DFT results

formula; symmetry; functional; remark; maximum phonon frequency at Γ (simulation cell) [cm^-1]
AgCNTe; Cm, monoclinic; GGA-PBEsol; doubtful: it relaxed to a cell whose proportions differ from the given one's by over 8%; 2155
ordered Zn0.5Cd0.5N6; P1, triclinic; HSE06; -; 2290